{"compound": "pristine InP(110)", "system": "surface P atom (bonded to 3 In, and to Si of the adsorbate; 0.4 Å below the adsorbate-free surface's top heavy atom) beside reacted SiH2I2 (split into H2ISi (on In and P) and I (on In)), adsorbed at an areal density of 0.68/nm²", "method": "HSE06 ΔSCF on r2SCAN+rVV10 geometries", "remark": "its lab check passed, but had no case like this; other products may be lower", "core-level P 2p3/2 binding energy (from the vacuum level of the adsorbate-free surface, calibrated to one measured line) [eV]": 133.98, "core-level P 2p3/2 binding-energy shift (relative to the substrate's own line) [eV]": 0.64}